DFT results

formula	functional	remark	thermodynamic energy threshold E$_{thr}$ at 0 K [eV]
gas-phase ion-pair formation e⁻ + ZrF2(NMe2)2 → ZrF2(NMe2)⁺ + NMe2⁻ + e⁻	r²SCAN-D4//ωB97X-D3(BJ)	not checked against measurements	9.79